{"formula": "a-InGaZnO4 (low density, 5.24 g/cc)", "case": "O atom (neighbours Ga at 1.81 Å (which has 4 O), Zn at 1.93 Å (5 O), In at 2.20 Å (4 O); 2.78 Å from the defect) at interstitial H (charge -1; as H on metal; nearest metals In at 1.8 Å, In at 2.8 Å, Ga at 3.0 Å, Zn at 3.2 Å and In at 3.3 Å)", "xc": "r2SCAN ΔSCF", "remark": "not checked against measurements; a learned potential made the glass; usually not the lowest form at this charge; includes a lasting rearrangement of the glass; without the cell's charged background, about 0.2 eV higher per unit of positive charge", "oxygen 1s core-level binding energy minus its mean value in the film without defects [eV]": -0.47}
{"formula": "α-cristobalite SiO2(101) with 4.9 single silanols per nm²", "case": "O atom (in C6H19HfInN3O2; bonded to H and In; accepting an H bond from O) of the adsorbed product of the step In-O-H* + Hf(NMe2)4 → In-O-Hf(NMe2)3* + HNMe2 (earlier: InMe3 binds at O-H and loses Me as CH4, then H2O replaces the grafted group's Me with OH, releasing CH4 (twice)), coverage 0.61 per nm²", "xc": "PBEsol ΔSCF on r2SCAN+rVV10 geometries", "remark": "not checked against measurements; the product may have lower forms", "ΔBE(O 1s) vs. gas-phase H2O (reference O bonded to 2 H) [eV]": -2.57}